{"formula": "La3Hf4N3", "sg": "R3", "xc": "DFT (r2SCAN)", "formation energy [eV per atom]": -0.89}
{"formula": "Hf6Ge", "sg": "Cm", "xc": "DFT (r2SCAN)", "formation energy [eV per atom]": -0.26}
{"formula": "FeMoO3", "sg": "R3c, No. 161", "xc": "r²SCAN+U", "formation energy [eV per atom]": -1.80}
{"formula": "ThCu5Sb2", "sg": "P21/m", "case": "no spin", "xc": "r²SCAN+rVV10", "formation energy [eV per atom]": -0.29}
{"formula": "MgHfN2", "sg": "I41/amd, No. 141", "xc": "DFT (r2SCAN)", "formation energy [eV per atom]": -1.68}
{"formula": "Cu3Zn3In", "sg": "P3m1", "xc": "DFT (r2SCAN)", "formation energy [eV per atom]": -0.04}
{"formula": "orthorhombic dicalcium stannide", "xc": "DFT (r2SCAN)", "formation energy [eV per atom]": -0.77}
{"formula": "Ca2MnAl3", "sg": "C2, No. 5", "xc": "DFT (r2SCAN)", "formation energy [eV per atom]": -0.26}
{"formula": "BaAlRhO4", "sg": "P21/m", "xc": "DFT (r2SCAN)", "formation energy [eV per atom]": -2.38}
{"formula": "Sr6ZrTi3Tc2O18", "sg": "C2/m, No. 12", "xc": "r²SCAN+U", "formation energy [eV per atom]": -3.17}
{"formula": "Cu2HfO5", "sg": "P21, No. 4", "xc": "DFT (r2SCAN)", "formation energy [eV per atom]": -1.68}
{"formula": "CBi2", "sg": "P2/m", "xc": "HSE06+D3", "formation energy [eV per atom]": 0.04}
{"formula": "MnScThO5", "sg": "Pc, No. 7", "xc": "r²SCAN+U", "formation energy [eV per atom]": -3.41}
{"formula": "VMo2Ge2", "sg": "P4/mbm, No. 127", "xc": "DFT (r2SCAN)", "formation energy [eV per atom]": -0.03}
{"formula": "Ta5N3", "sg": "P63/mmc, No. 194", "xc": "DFT (r2SCAN)", "formation energy [eV per atom]": -0.91}
{"formula": "ScWCu2C", "sg": "P3, No. 143", "xc": "DFT (r2SCAN)", "formation energy [eV per atom]": -0.14}
{"formula": "RhVS4", "sg": "P41, No. 76", "xc": "r²SCAN+rVV10", "formation energy [eV per atom]": -0.78}
{"formula": "Ag3InGeO5", "sg": "P-1, No. 2", "xc": "DFT (r2SCAN)", "formation energy [eV per atom]": -1.02}
{"formula": "GaSiO2", "sg": "R-3m, No. 166", "xc": "DFT (r2SCAN)", "formation energy [eV per atom]": -1.94}
{"formula": "CaFeRuO4", "sg": "Pnma, No. 62", "xc": "r²SCAN+U", "formation energy [eV per atom]": -1.94}
{"formula": "CrPoI", "sg": "F-43m, No. 216", "xc": "r²SCAN+rVV10", "formation energy [eV per atom]": -0.42}
{"formula": "GeNbSbO5", "sg": "Cmcm, No. 63", "xc": "r²SCAN+rVV10", "formation energy [eV per atom]": -1.96}
{"formula": "MnFeGa2Rh4O12", "sg": "P-6m2", "xc": "hybrid DFT (HSE06)", "formation energy [eV per atom]": -1.37}
{"formula": "Li36Ni9Ge2O31", "sg": "C2, No. 5", "xc": "r²SCAN+U", "formation energy [eV per atom]": -1.85}